Formula; Case; Theory; Remark; Result
methylated amorphous SiO2 (a model of SiOCH), with 2.8 Si-CH3 and 1.4 OH per nm²; "tetrakis(dimethylamido)hafnium adsorbed on a full inhibitor layer of acetic acid (bound by AcOH + OH* → C2H3O2* + H2O; 0.7 per nm²), 1.45 nm² cell, gas at 10 Pa"; transition-state theory on ωB97M-V//r2SCAN+rVV10; "not checked against measurements; one patch of a glass that a learned potential made; the slab may have a lower form; with estimated vibrations"; log₁₀ of the equilibrium fractional surface coverage of the undissociated molecule at 250 °C, reactions excluded -7.5
bare Ru(0001) surface; "H2 adsorbed on a full inhibitor layer of acetylacetone (enol) (bound by Hacac → C5H7O2* + ½ H2; 2.5 per nm²), lateral cell area 1.57 nm², under 10 Pa of gas"; transition-state theory on r2SCAN+rVV10; "this method missed its lab check on layers' densities and losses; the adsorbed molecule has a nearly broken bond"; log₁₀ of the equilibrium fractional surface coverage of the undissociated molecule at 250 °C, reactions excluded -5.8
a-Al2O3 with a surface OH coverage of 7.2 per nm²; "tricarbonyl(trimethylenemethane)ruthenium adsorbed on a full inhibitor layer of bis(dimethylamino)dimethylsilane (bound by SiMe2(NMe2)2 + H* → SiC4H12N* + C2H7N; 1.8 per nm²), less one molecule per cell,, lateral cell area 1.11 nm², under 10 Pa of gas"; transition-state theory on rev-vdW-DF2//r2SCAN+rVV10; "not checked against measurements; one patch of a glass that a learned potential made; the slab has a lower form; with estimated vibrations"; log₁₀ of the equilibrium fractional surface coverage of the undissociated molecule at 250 °C, reactions excluded -7.9
clean TiN(100); "tricarbonyl(trimethylenemethane)ruthenium adsorbed on a full inhibitor layer of hexafluoroacetylacetone (enol) (bound by Hhfac → C5HO2F6* + ½ H2; 2.8 per nm²), less one molecule per cell,, lateral cell area 1.78 nm², under 10 Pa of gas"; transition-state theory on r2SCAN+rVV10; "not checked against measurements; its electronic state is in doubt; with estimated vibrations"; log₁₀ of the equilibrium fractional surface coverage of the undissociated molecule at 250 °C, reactions excluded -6.6
bare W(110) surface; "tetrakis(dimethylamido)zirconium adsorbed on a full inhibitor layer of acetic acid (bound by AcOH → C2H3O2* + ½ H2; 7.4 per nm²), lateral cell area 1.48 nm², under 10 Pa of gas"; transition-state theory on optB88-vdW//r2SCAN+rVV10; "not checked against measurements; with estimated vibrations"; log₁₀ of the equilibrium fractional surface coverage of the undissociated molecule at 250 °C, reactions excluded -8.4
bare Cu(111) surface; acetylacetone (enol) adsorbed, lateral cell area 0.88 nm², under 10 Pa of gas; transition-state theory on r2SCAN+rVV10; -; log₁₀ of the equilibrium fractional surface coverage of the undissociated molecule at 250 °C, reactions excluded -5.2
a-HfO2 with a surface OH coverage of 6.7 per nm²; "HfCl4 adsorbed on a full inhibitor layer of ethanethiol (bound by EtSH + OH* → C2H5S* + H2O; 3.3 per nm²), lateral cell area 1.19 nm², under 10 Pa of gas"; transition-state theory on optB88-vdW//r2SCAN+rVV10; "not checked against measurements; one patch of a glass that a learned potential made; with estimated vibrations"; log₁₀ of the equilibrium fractional surface coverage of the undissociated molecule at 250 °C, reactions excluded -1.1
bare Mo(110) surface; "MoCl5 adsorbed on a full inhibitor layer of pinacolborane (bound by HBpin → BC6H12O2* + ½ H2; 2.6 per nm²), less one molecule per cell,, lateral cell area 1.54 nm², under 10 Pa of gas"; transition-state theory on rev-vdW-DF2//r2SCAN+rVV10; "not checked against measurements; with estimated vibrations"; log₁₀ of the equilibrium fractional surface coverage of the undissociated molecule at 400 °C, reactions excluded 0.0
a-Si3N4 with 4.3 NH2/nm² and 4.3 NH/nm²; "dicarbonyl(cyclopentadienyl)(ethyl)ruthenium adsorbed on a full inhibitor layer of acetic acid (bound by AcOH + NH2* → C2H3O2* + NH3; 4.3 per nm²), lateral cell area 1.16 nm², under 10 Pa of gas"; transition-state theory on r2SCAN+rVV10; "not checked against measurements; one patch of a glass that a learned potential made; the slab has a lower form; with estimated vibrations"; log₁₀ of the equilibrium fractional surface coverage of the undissociated molecule at 250 °C, reactions excluded -6.8